Computed values

MnFeGe4(100) [I422, #97], t_film = 11.7 Å by PET-OMat-S (machine-learned potential) => surface energy 1.27 J/m²
ordered Cd0.5Hg0.5Te(11-20) [P3m1, #156], t_film = 9.2 Å by DFT (r2SCAN) => surface energy 0.17 J/m²
LiHg3(0001) [P63/mmc, #194], t_film = 9.6 Å by MACE-MPA-0 (machine-learned potential) => surface energy 0.33 J/m²
La2CCl(11-20) [R-3m, #166], t_film = 7.6 Å by SevenNet-l3i5 (machine-learned potential) => surface energy 0.37 J/m²
TaSiAs [P4/nmm], (100) surface, 7.0 Å film by DFT (LDA) (remark: doubtful: it includes the strain energy of another functional's geometry) => surface energy 2.23 J/m²
ordered Sr0.5Ca0.5O(11-20) [P-6m2, #187], t_film = 3.4 Å by PBE+D3(BJ) (remark: doubtful: it includes the strain energy of another functional's geometry) => surface energy 0.95 J/m²
LaScAl2O6(100) [Imm2, #44], t_film = 7.9 Å by DFT (LDA) (remark: doubtful: it includes the strain energy of another functional's geometry) => surface energy 1.99 J/m²
orthorhombic NaBF4(001), t_film = 3.4 Å by DFT (r2SCAN) => surface energy 0.20 J/m²